DFT results

unsupported (100) nanosheet comprising 6 cationic layers of antipolar Pbca-HfO2, indexed in a 10.0 × 5.2 × 5.0 Å basis, double-sided NH3 adsorption, 2 per side per 26 Å² cell
functional: HSE06 on r2SCAN+rVV10 geometries
remark: not checked against measurements; the bare film is only metastable; sensitive to the arrangement of H
change in ionisation energy from the bare film (from the bulk band edge, mean of both faces): -3.43 eV

unsupported (011) nanosheet comprising 8 cationic layers of antipolar Pbca-ZrO2, indexed in a 10.1 × 5.3 × 5.1 Å basis, double-sided H2O adsorption, 6 per side per 74 Å² cell
functional: r2SCAN+rVV10
remark: not checked against measurements; some molecules are loosely bound and turn easily; sensitive to the arrangement of H
change in ionisation energy from the bare film (from the bulk band edge, mean of both faces): -0.63 eV